DFT results

Q: What does a mean-field microkinetic model on optB88-vdW//rev-vdW-DF2 (worse than guessing on published processes) give for NiSi growth by thermal ALD from the tetramethylethylenediamine complex Ni(tmeda)Cl2 followed by SiH2Cl2 on a NiSi(111) surface terminated by both Ni and Si (doses: 10 Pa for 2 s then 100 Pa for 10 s, with 5 s purges, tmeda: tetramethylethylenediamine) (remark: this model missed its lab check; growth from the precursor alone may be false; the model has no sink for the precursor's carbon, so any that stays limits growth; some by-products' volatility is assumed; self-limited growth, off the film's composition)?
A: The net growth per cycle of nickel at a deposition temperature of 300 °C is 3.2 atoms/nm² and the net growth per cycle of silicon at a deposition temperature of 300 °C is 1.6 atoms/nm².

Q: What does a mean-field microkinetic model on rev-vdW-DF2 (worse than guessing on published processes) give for thermal ALD of NiSi2 on Si-terminated NiSi2(111) from NiCp2, then Si2Cl6, then H2 (doses: 10 Pa for 2 s then 100 Pa for 10 s then 100 Pa for 10 s, with 5 s purges) (remark: this model missed its lab check; growth from the precursor alone may be false; the model has no sink for the precursor's carbon, so any that stays limits growth; saturation is unsure, as dense layers rebuild the surface; no growth of NiSi2, with solid C favoured; that may be false, as this functional puts deposition too far uphill; not yet steady)?
A: The net growth per cycle of nickel at a deposition temperature of 300 °C is 0.073 atoms/nm² and the net growth per cycle of silicon at a deposition temperature of 300 °C is 0.028 atoms/nm².

Q: What does a mean-field microkinetic model on r2SCAN+rVV10//rev-vdW-DF2 (worse than guessing on published processes) give for thermal ALD of Ni2Si on Ni-terminated δ-Ni2Si(100) (axes b < a < c) from Ni(tmeda)Cl2, then SiH4, then H2 (doses: 10 Pa for 2 s then 100 Pa for 10 s then 100 Pa for 10 s, with 5 s purges, tmeda: tetramethylethylenediamine) (remark: this model missed its lab check; growth from the precursor alone may be false; the model has no sink for the precursor's carbon, so any that stays limits growth; some by-products' volatility is assumed; the precursor may be bound too weakly, as this method favours another spin; saturation is unsure, as dense layers rebuild the surface; self-limited growth, off the film's composition; the amount may depend on the film's assumed reach)?
A: The net growth per cycle of nickel at a deposition temperature of 100 °C is 16 atoms/nm², the net growth per cycle of silicon at a deposition temperature of 100 °C is 33 atoms/nm², the net growth per cycle of nickel at a deposition temperature of 200 °C is 22 atoms/nm², the net growth per cycle of silicon at a deposition temperature of 200 °C is 44 atoms/nm², the net growth per cycle of nickel at a deposition temperature of 300 °C is 29 atoms/nm² and the net growth per cycle of silicon at a deposition temperature of 300 °C is 58 atoms/nm².